Crystal, Theory, Remark, ΔE of reaction with adsorbates at infinite separation [eV]
elementary step MoO2F2* + Si* → MoO2F* + SiF* on Mo(110), RPBE//rev-vdW-DF2, this method puts whole depositions too far uphill, -0.60
SiOH(a) → OH(a) + Si(a) on the Ru(0001) facet, rev-vdW-DF2, not checked against measurements, 0.78